Calculated properties

[DFT (PBE)] PbSe (I4/m): calculated smallest direct band-gap energy Eg,dir = 1.25 eV [experiment: PbSe (rocksalt, Fm-3m): smallest direct gap = 0.29 eV (300 K, direct)]